Crystal & Space group & Method & Result \\
\hline
AlNi$_4$ & I4/m & DFT-r2SCAN & energy of formation -0.29 eV per atom \\
Ni$_4$U$_3$Si$_4$ & Immm & DFT-r2SCAN & electrons per atom (filled shells, Si 3p) 2.8; band centre from the Fermi level (filled shells, Si 3p) -3.19 eV \\
C12H8FeMoN2O4 & P21/m & r2SCAN+rVV10 & effective density of valence states at 300 K 1.4e+20 per cm³; distance to the next valence band of its spin 0.13 eV; distance to the valence top of the other spin 1.40 eV \\
V3NiAu & I4mm & DFT-r2SCAN & resistivity times mean free path along worst axis 35.6 ×10⁻¹⁶ Ω m² \\
InCo$_2$CsCl$_8$ & R-3 & r2SCAN+U+rVV10 & electron density of states mass 2.7 m_e; effective density of conduction states at 300 K 1.1e+20 per cm³; distance to the next conduction band of its spin 0.49 eV; hole mass 7.8 m_e; hole density of states mass 14 m_e; effective density of valence states at 300 K 1.3e+21 per cm³ \\
CoMn$_2$ & I4/mmm & DFT-r2SCAN & bulk modulus 122 GPa \\
Sr3Pd4In4 & I-43m & DFT-r2SCAN & shear modulus 21.9 GPa; Young's modulus 59.3 GPa; Poisson ratio 0.35; density 6.80 g/cm³; hydrostatic bulk modulus 66.7 GPa; universal anisotropy index 0.00 \\
RuNiF$_5$ & C2/c & DFT-HSE06 & computed band gap 2.56 eV \\
V$_2$AsN & P6$_3$/mmc & DFT-r2SCAN & states at the Fermi level per eV per atom of its element (V 3d) 1.52; states at the Fermi level per eV per atom of its element (As 4s) 0.014; states at the Fermi level per eV per atom of its element (As 4p) 0.19; states at the Fermi level per eV per atom of its element (N 2p) 0.17 \\
PtNi$_2$Cr & I-4m2 & DFT-r2SCAN & states at the Fermi level per eV per atom of its element (Cr 3d) 0.83; states at the Fermi level per eV per atom of its element (Ni 3d) 1.09; states at the Fermi level per eV per atom of its element (Pt 5d) 0.57 \\
K6Na3AlSb4 & P63/mmc & r2SCAN+rVV10 & shear modulus 12.2 GPa; Young's modulus 30.5 GPa; Poisson ratio 0.25; density 2.93 g/cm³; hydrostatic bulk modulus 20.0 GPa; universal anisotropy index 0.08 \\
Zn$_8$AuY$_3$ & R3m & DFT-r2SCAN & mean Bader basin volume (Y) 16.1 Å³; mean Bader basin volume (Au) 25.5 Å³; mean Bader basin volume (Zn) 17.6 Å³ \\